Task: estimate the r²SCAN result for Ti<sub>4</sub>Ru<sub>2</sub>Fe<sub>4</sub>Ir<sub>2</sub>ZnGa<sub>3</sub> in Fmm2 (remark: doubtful: it includes the strain energy of another functional's geometry).
Answer: energy of mixing from Ti2RuFe2IrGa2 and Ti2RuFe2IrZn2 in the P-4m2 structure 3.089 meV/atom

Q: What does r²SCAN give for Ti<sub>4</sub>Ru<sub>2</sub>Fe<sub>4</sub>Ir<sub>2</sub>Zn<sub>3</sub>Ga in Fmm2 (remark: doubtful: it includes the strain energy of another functional's geometry)?
A: The energy of mixing from Ti2RuFe2IrGa2 and Ti2RuFe2IrZn2 in the P-4m2 structure is 3.441 meV/atom.